{"compound": "Y8MnNi8Bi7", "space_group": "F-43m", "method": "r²SCAN", "calculated density [g/cm³]": 8.39, "signed distance to the hull of all other phases (positive above) [meV/atom]": 128, "crystal binding energy relative to isolated atoms [eV per atom]": 4.36}
{"compound": "CuCdF4", "space_group": "I4/mcm", "method": "r²SCAN+U+rVV10", "calculated density [g/cm³]": 5.81, "signed distance to the hull of all other phases (positive above) [meV/atom]": -10}
{"compound": "tetragonal Be15GaP32Sn16", "space_group": "P-4", "method": "r²SCAN", "calculated density [g/cm³]": 4.00, "signed distance to the hull of all other phases (positive above) [meV/atom]": 18, "crystal binding energy relative to isolated atoms [eV per atom]": 3.72, "density of states at the Fermi energy [per eV per atom]": 0.10}
{"compound": "HgZn2Se3", "space_group": "Cc", "method": "r²SCAN+rVV10", "calculated density [g/cm³]": 6.45, "signed distance to the hull of all other phases (positive above) [meV/atom]": 15, "crystal binding energy relative to isolated atoms [eV per atom]": 2.66}
{"compound": "Ba23Sr8LaO32", "space_group": "P4/mmm", "method": "r²SCAN0", "calculated density [g/cm³]": 5.87, "signed distance to the hull of all other phases (positive above) [meV/atom]": 43}
{"compound": "D022 Al3V", "space_group": "I4/mmm", "system": "ISPIN = 1", "method": "r²SCAN", "calculated density [g/cm³]": 3.79, "crystal binding energy relative to isolated atoms [eV per atom]": 4.20, "density of states at the Fermi energy [per eV per atom]": 0.171}
{"compound": "dmitryivanovite (Al2CaO4)", "method": "r²SCAN", "calculated density [g/cm³]": 3.01, "signed distance to the hull of all other phases (positive above) [meV/atom]": 11, "crystal binding energy relative to isolated atoms [eV per atom]": 6.26, "observed": "density 2.98 g/cm³"}
{"compound": "Y3HfSb5", "space_group": "P63/mcm", "method": "r²SCAN+rVV10", "calculated density [g/cm³]": 7.57, "signed distance to the hull of all other phases (positive above) [meV/atom]": 86, "crystal binding energy relative to isolated atoms [eV per atom]": 4.76, "density of states at the Fermi energy [per eV per atom]": 0.38}
{"compound": "orthorhombic O5V2", "space_group": "Pnma", "method": "r²SCAN", "calculated density [g/cm³]": 3.36, "crystal binding energy relative to isolated atoms [eV per atom]": 5.80, "observed": "O5V2 (Pmmn): density 3.36 g/cm³ (293 K), cohesive energy 5.68 eV per atom (atomization enthalpy at 298 K, from measured heats, thermochemical cycle)"}
{"compound": "tetragonal STeZn2", "space_group": "I-42d", "method": "r²SCAN+rVV10", "calculated density [g/cm³]": 5.16, "signed distance to the hull of all other phases (positive above) [meV/atom]": 37, "crystal binding energy relative to isolated atoms [eV per atom]": 2.95}
{"compound": "BiTeS", "space_group": "C2/m", "method": "r²SCAN+rVV10", "calculated density [g/cm³]": 6.71, "signed distance to the hull of all other phases (positive above) [meV/atom]": 53, "crystal binding energy relative to isolated atoms [eV per atom]": 2.99}
{"compound": "triclinic O28Si8TaY7", "space_group": "P1", "method": "r²SCAN", "calculated density [g/cm³]": 4.38, "signed distance to the hull of all other phases (positive above) [meV/atom]": 59, "crystal binding energy relative to isolated atoms [eV per atom]": 6.87}
{"compound": "Sr2Cu6P5", "space_group": "I4/mmm", "method": "r²SCAN", "calculated density [g/cm³]": 5.75, "signed distance to the hull of all other phases (positive above) [meV/atom]": 13, "crystal binding energy relative to isolated atoms [eV per atom]": 3.91, "density of states at the Fermi energy [per eV per atom]": 0.19}
{"compound": "tetragonal O5S2Ti2Y2", "space_group": "I4/mmm", "method": "r²SCAN+rVV10", "calculated density [g/cm³]": 4.28, "signed distance to the hull of all other phases (positive above) [meV/atom]": -32, "crystal binding energy relative to isolated atoms [eV per atom]": 6.77}
{"compound": "monoclinic As2O12SeTaY", "space_group": "Cc", "method": "r²SCAN", "calculated density [g/cm³]": 4.00, "signed distance to the hull of all other phases (positive above) [meV/atom]": 51, "crystal binding energy relative to isolated atoms [eV per atom]": 5.12}
{"compound": "trigonal Ge15In16OsTe48", "space_group": "P31m", "method": "r²SCAN+rVV10", "calculated density [g/cm³]": 6.03, "signed distance to the hull of all other phases (positive above) [meV/atom]": 29, "crystal binding energy relative to isolated atoms [eV per atom]": 3.14}